DFT results

We ran rev-vdW-DF2 on ScInSeTe2 (R-3m) (R-3m order with 33% unlike pairs) and found that its ΔE relative to the R-3m ordered structure (0% unlike pairs) is 23.18 meV/atom.